r²SCANh run on Pb2ZrTiO6 (space group I4mm) (remark: doubtful: it includes the strain energy of another functional's geometry) finished: ΔE_mix vs. P4mm PbTiO3 and P4mm PbZrO3 = 4.715 meV atom⁻¹